DFT results

Task: estimate the r²SCAN+rVV10 result for amorphous In86Zn14 oxide (remark: a learned potential made the glass; this method failed its lab check; its conductivities tend to be low).
Answer: Allen–Feldman κ at 600 K 0.897 W/(m·K)

Task: estimate the r²SCAN+rVV10 result for amorphous Hf₀.₅₉Al₀.₃₆Zr₀.₀₅O₁.₈₂ (remark: a learned potential made the glass; this method failed its lab check; its conductivities tend to be low).
Answer: Allen–Feldman κ at 600 K 1.05 W/(m·K)

Task: estimate the r²SCAN+rVV10 result for amorphous SiAlOxNy (Si:Al = 82:18, O:N = 77:23) (remark: a learned potential made the glass; this method failed its lab check; its conductivities tend to be low).
Answer: Allen–Feldman κ at 100 K 0.450 W/(m·K), Allen–Feldman κ at 150 K 0.661 W/(m·K), Allen–Feldman κ at 200 K 0.813 W/(m·K), Allen–Feldman κ at 250 K 0.925 W/(m·K), Allen–Feldman κ at 400 K 1.12 W/(m·K) and Allen–Feldman κ at 500 K 1.20 W/(m·K)

Task: estimate the r²SCAN+rVV10 result for amorphous SiZrCaOxNy (Si:Zr:Ca = 73:20:7, O:N = 58:42) (remark: a learned potential made the glass; this method failed its lab check; its conductivities tend to be low).
Answer: Allen–Feldman κ at 100 K 0.389 W/(m·K), Allen–Feldman κ at 150 K 0.565 W/(m·K), Allen–Feldman κ at 200 K 0.694 W/(m·K), Allen–Feldman κ at 250 K 0.790 W/(m·K), Allen–Feldman κ at 400 K 0.964 W/(m·K) and Allen–Feldman κ at 500 K 1.03 W/(m·K)

Q: What does r²SCAN+rVV10 give for amorphous As₀.₄₂Te₀.₅₈ (remark: a learned potential made the glass; this method failed its lab check; its conductivities tend to be low)?
A: The Allen–Feldman κ at 600 K is 0.133 W/(m·K).

Task: estimate the r²SCAN+rVV10 result for amorphous Sb₀.₁₅Te₀.₅₆Se₀.₀₉S₀.₂ (remark: a learned potential made the glass; this method failed its lab check; its conductivities tend to be low).
Answer: Allen–Feldman κ at 100 K 0.135 W/(m·K), Allen–Feldman κ at 150 K 0.140 W/(m·K), Allen–Feldman κ at 200 K 0.142 W/(m·K), Allen–Feldman κ at 250 K 0.143 W/(m·K), Allen–Feldman κ at 400 K 0.144 W/(m·K) and Allen–Feldman κ at 500 K 0.144 W/(m·K)

Task: estimate the r²SCAN+rVV10 result for amorphous Si73Ge27 oxide (remark: a learned potential made the glass; the cells have voids; this method failed its lab check; its conductivities tend to be low).
Answer: Allen–Feldman κ at 100 K 0.433 W/(m·K), Allen–Feldman κ at 150 K 0.573 W/(m·K), Allen–Feldman κ at 200 K 0.664 W/(m·K), Allen–Feldman κ at 250 K 0.728 W/(m·K), Allen–Feldman κ at 400 K 0.840 W/(m·K) and Allen–Feldman κ at 500 K 0.881 W/(m·K)

Q: What does r²SCAN+rVV10 give for amorphous In71W16Mg13 oxide (remark: a learned potential made the glass; this method failed its lab check; its conductivities tend to be low)?
A: The Allen–Feldman κ at 600 K is 0.816 W/(m·K).